DFT results

Crystal	Case	Functional	Remark	Result
crystalline GaP (F-43m) containing 6.25 Te_P impurities per hundred P sites (1.5×10²¹ cm⁻³)	neutral dopants arranged periodically, fixed undoped r2SCAN cell, without spin-orbit interaction	DFT-r2SCAN	not checked against measurements	energy of the L-point electron valley measured from the conduction-band edge, without doping 0.186 eV; dopant-induced change in the L-valley offset from the conduction band edge 0.089 eV; position of the Γ conduction-band minimum relative to E_c before doping 0.485 eV; change in Γ-valley energy upon doping, measured from the conduction band edge 0.179 eV
near-interface V_O at the 4H-SiC(0001)/Al2O3 interface	3.4 Å into the amorphous Al2O3 from interface 1, the Si face, (0001), of 4H-SiC against Al2O3, total charge +1, reaction: H in the O vacancy → the vacancy + H on a nearby anion	HISS	one path at one site in one model; may include a change elsewhere in the stack; more than one step, with one saddle converged; the products have a lower arrangement; not checked against measurements	reverse barrier 1.48 eV
reaction Ru(cymene)(chd)* + O* → Ru(cyclo[CH2CHCHCHCHCH])(cymene)* + OH* on Ru(10-11)	chd: 1,3-cyclohexadiene, cymene: p-cymene	harmonic transition-state theory on r2SCAN+rVV10//rev-vdW-DF2	the same calculation in rev-vdW-DF2 missed its lab check on barriers; an adsorbate's ring lies on the surface, and has nearly left its metal	base-10 logarithm of the per-site reverse rate constant in s⁻¹ at 300 °C and unit coverages -32.1
Nb atom dissolved interstitially in amorphous Ta75Si25	initially placed in the largest voids and relaxed, averaged over sites	RPBE on r2SCAN geometries	not checked against measurements; a learned potential made the glass	dissolution energy relative to bulk Nb 1.25 eV
elementary step MoCl4* → MoCl3* + Cl* on Cl-covered Mo(321) with 7.2 preadsorbed Cl atoms per nm²	1.11 nm² of surface per periodic cell	harmonic transition-state theory on r2SCAN+rVV10//rev-vdW-DF2	the same calculation in rev-vdW-DF2 missed its lab check on clean surfaces' barriers; the layer rearranges into a higher form than its reference, and a lower one may exist; an adsorbed state may be short-lived; it may split as it lands; the saddle has no imaginary mode on a rigid slab; the saddle is mainly another motion than the bond's breaking; may be too fast, as any rise to the separated fragments isn't counted	log10 of the forward rate constant in s⁻¹ at 200 °C 12.0; log10 of the forward rate constant in s⁻¹ at 300 °C 12.1; log10 of the forward rate constant in s⁻¹ at 400 °C 12.1
β-Si3N4(0001) with surface densities of 6.0 nm⁻² for NH2 and 6.0 nm⁻² for NH	band of the twist of NH2 bonded to Hf and Si (mixed with the wag of NH2 bonded to Hf and Si; one mode per cell) at the reacting site after the step N-H* + HfI4 → N-HfI3* + HI, cell covering 1.5 square nanometres	DFT-PBEsol	not checked against measurements; the product may have lower forms; rough, from few k-points	absolute IR intensity A per cell (E ∥ surface, both directions summed) 82 km/mol
diamond (carbon)	O_C-Sn_C complex, charge +1, spin 1/2, about Cs symmetry, nucleus: C with 4 C at 1.53 to 1.55 Å, 2.32 Å from the atom with the most spin, mean of 2 alike	r2SCAN on HSE06 geometries	-	integrated spin magnetization in the atom's Voronoi volume 0.044 electrons
the reaction Si3H8* → SiH3SiHSiH3* + H* on Ru/Si-terminated CsCl-type RuSi(110) precovered with 3.1 PF3 per nm²	0.97 nm² cell	RPBE//rev-vdW-DF2	-	transition-state level on the energy profile, with the gas-phase reactant as zero 0.18 eV; TS energy shift, covered minus clean surface, gas-referenced 1.83 eV